Calculated properties

At the r2SCAN and r2SCAN+rVV10 level, ZnIn<sub>2</sub>Te<sub>2</sub>Se<sub>2</sub> in P1 shows a highest polar longitudinal optical phonon frequency of 225 cm^-1.